Computed values

## Ti3SiC2 (P63/mmc), Na migration by the vacancy mechanism, on Si's site, paired with a vacancy of Si
optB86b-vdW on r2SCAN geometries results
remark: the same calculation in r2SCAN missed its lab check
Q at fixed vacancy concentration: 0.94 eV

## IrSi (Pnma), Cu migration by the vacancy mechanism, on Ir's site, paired with a vacancy of Ir, axes b < a < c
r2SCAN results
remark: this method missed its lab check; an upper bound
Q at fixed vacancy concentration: 3.11 eV

## W2C (#162), Nb diffusion via vacancies, replacing tungsten, with a tungsten-site vacancy as its partner
RPBE on r2SCAN geometries results
remark: the same calculation in r2SCAN missed its lab check
Q at fixed vacancy concentration: 3.00 eV

## Ta2N (#162), Be diffusion via vacancies, replacing tantalum, with a tantalum-site vacancy as its partner
PBEsol on r2SCAN geometries results
remark: the same calculation in r2SCAN missed its lab check
Q at fixed vacancy concentration: 2.93 eV

## Mo3Si (#223), Pt diffusion via vacancies, replacing molybdenum, with a molybdenum-site vacancy as its partner
r2SCAN results
remark: this method missed its lab check; an upper bound
Q at fixed vacancy concentration: 1.79 eV

## Nb4N3 (#139), Ge diffusion via vacancies, replacing niobium, with a niobium-site vacancy as its partner
r2SCAN results
remark: this method missed its lab check
Q at fixed vacancy concentration: 3.20 eV

## NiSi2 (#225), Ir diffusion via vacancies, begun from Ir on an Si site and an Si vacancy, lowest pair configuration with Ir relocated to an Ni site
PBEsol on r2SCAN geometries results
remark: the same calculation in r2SCAN missed its lab check; may not be converged with the cell's size; an upper bound
Q at fixed vacancy concentration: 1.60 eV

## TaN (#189), Zr diffusion via vacancies, replacing tantalum, with a tantalum-site vacancy as its partner
RPBE on r2SCAN geometries results
remark: the same calculation in r2SCAN missed its lab check; may not be converged with the cell's size
Q at fixed vacancy concentration: 3.59 eV

## TiB2 (#191), Be diffusion via vacancies, replacing titanium, with a titanium-site vacancy as its partner
PBEsol on r2SCAN geometries results
remark: the same calculation in r2SCAN missed its lab check; may not be converged with the cell's size
Q at fixed vacancy concentration: 4.94 eV

## TiSi2 (#63), Y diffusion via vacancies, on the Ti site, paired with a V_Ti, axes a < c < b
RPBE on r2SCAN geometries results
remark: the same calculation in r2SCAN missed its lab check; an upper bound
Q at fixed vacancy concentration: 5.14 eV

## NbN (#187), Pt diffusion via vacancies, replacing niobium, with a niobium-site vacancy as its partner
RPBE on r2SCAN geometries results
remark: the same calculation in r2SCAN missed its lab check
Q at fixed vacancy concentration: 2.03 eV

## MoN (#62), vanadium diffusion via vacancies, on the Mo site, paired with a V_Mo, axes b < c < a
PBEsol on r2SCAN geometries results
remark: the same calculation in r2SCAN missed its lab check; the perfect host can distort, which makes this less sure
Q at fixed vacancy concentration: 2.66 eV

## HfC (#225), Ta diffusion via vacancies, replacing hafnium, with a hafnium-site vacancy as its partner
r2SCAN results
remark: this method missed its lab check
Q at fixed vacancy concentration: 6.25 eV

## TiSi (#62), Bi diffusion via vacancies, on the Si site, paired with a V_Si, axes b < c < a
optB86b-vdW on r2SCAN geometries results
remark: the same calculation in r2SCAN missed its lab check; an upper bound
Q at fixed vacancy concentration: 2.40 eV

## V2N (#162), Sb diffusion via vacancies, replacing vanadium, with a vanadium-site vacancy as its partner
PBEsol on r2SCAN geometries results
remark: the same calculation in r2SCAN missed its lab check
Q at fixed vacancy concentration: 2.14 eV

## Ti2CN (#141), In diffusion via vacancies, ordered-alloy cell, substitutional defect at Ti as a complex with a Ti monovacancy
PBEsol on r2SCAN geometries results
remark: the same calculation in r2SCAN missed its lab check
Q at fixed vacancy concentration: 4.22 eV

## TiRu (#221), Zn diffusion via vacancies, replacing titanium, with a titanium-site vacancy as its partner
PBEsol on r2SCAN geometries results
remark: the same calculation in r2SCAN missed its lab check; may not be converged with the cell's size; an upper bound
Q at fixed vacancy concentration: 3.06 eV

## AlRu (#221), Nb diffusion via vacancies, replacing aluminum, with an aluminum-site vacancy as its partner
PBEsol on r2SCAN geometries results
remark: the same calculation in r2SCAN missed its lab check; the vacancy wasn't relaxed in its final electronic state
Q at fixed vacancy concentration: 3.74 eV

## AlOs (#221), In diffusion via vacancies, replacing osmium, with an osmium-site vacancy as its partner
PBEsol on r2SCAN geometries results
remark: the same calculation in r2SCAN missed its lab check; an upper bound
Q at fixed vacancy concentration: 2.91 eV

## AlIr (#221), W diffusion via vacancies, replacing aluminum, with an aluminum-site vacancy as its partner
r2SCAN results
remark: this method missed its lab check; the ideal crystal is unstable in this method; may not be converged with the cell's size
Q at fixed vacancy concentration: 3.17 eV

## TaSi2 (#180), Ga diffusion via vacancies, replacing silicon, with a silicon-site vacancy as its partner
r2SCAN results
remark: this method missed its lab check
Q at fixed vacancy concentration: 0.73 eV

## RhSi (#62), Pd diffusion via vacancies, at a Rh lattice site with a paired Rh vacancy, cell axes ordered b < a < c
optB86b-vdW on r2SCAN geometries results
remark: the same calculation in r2SCAN missed its lab check; an upper bound
Q at fixed vacancy concentration: 2.72 eV

## HfB2 (#191), Si diffusion via vacancies, replacing hafnium, with a hafnium-site vacancy as its partner
optB86b-vdW on r2SCAN geometries results
remark: the same calculation in r2SCAN missed its lab check; may not be converged with the cell's size
Q at fixed vacancy concentration: 3.73 eV

## ZrSi2 (#63), Re diffusion via vacancies, substitutional on the Zr site, bound to V_Zr, lattice parameters c < a < b
PBEsol on r2SCAN geometries results
remark: the same calculation in r2SCAN missed its lab check; an upper bound
Q at fixed vacancy concentration: 3.86 eV

## TiC (#225), Bi diffusion via vacancies, replacing carbon, with a carbon-site vacancy as its partner
PBEsol on r2SCAN geometries results
remark: the same calculation in r2SCAN missed its lab check
Q at fixed vacancy concentration: 2.99 eV

## IrO2 (#136), Sn diffusion via vacancies, replacing iridium, with an iridium-site vacancy as its partner
RPBE on r2SCAN geometries results
remark: the same calculation in r2SCAN missed its lab check; a structure wasn't relaxed in its final electronic state
Q at fixed vacancy concentration: 4.08 eV

## MoP (#187), Si diffusion via vacancies, replacing molybdenum, with a molybdenum-site vacancy as its partner
PBEsol on r2SCAN geometries results
remark: the same calculation in r2SCAN missed its lab check; a structure wasn't relaxed in its final electronic state
Q at fixed vacancy concentration: 3.21 eV

## AlSc (#221), Os diffusion via vacancies, begun from Os on an Sc site and an Sc vacancy, lowest pair configuration with Os relocated to an Al site
PBEsol on r2SCAN geometries results
remark: the same calculation in r2SCAN missed its lab check
Q at fixed vacancy concentration: 1.16 eV

## NbSi2 (#180), Re diffusion via vacancies, replacing niobium, with a niobium-site vacancy as its partner
r2SCAN results
remark: this method missed its lab check
Q at fixed vacancy concentration: 4.95 eV

## TiN (#225), Sb diffusion via vacancies, replacing titanium, with a titanium-site vacancy as its partner
optB86b-vdW on r2SCAN geometries results
remark: the same calculation in r2SCAN missed its lab check
Q at fixed vacancy concentration: 3.36 eV

## NbC (#225), Y diffusion via vacancies, replacing niobium, with a niobium-site vacancy as its partner
r2SCAN results
remark: this method missed its lab check
Q at fixed vacancy concentration: 4.84 eV

## Ni2Al3 (P-3m1), Si migration by the vacancy mechanism, on Ni's site, paired with a vacancy of Ni
RPBE on r2SCAN geometries results
remark: the same calculation in r2SCAN missed its lab check; the whole cell distorts, so it may depend on the cell's size; an upper bound
Q at fixed vacancy concentration: 2.37 eV